Computed values

PBE0-D3(BJ)//ωB97X-D3(BJ) run on the gas-phase dissociative electron attachment e⁻ + Ge(GeH3)Cl3 → GeCl3⁻ + GeH3 (remark: not checked against measurements) finished: thermodynamic threshold energy at 0 K = -0.91 eV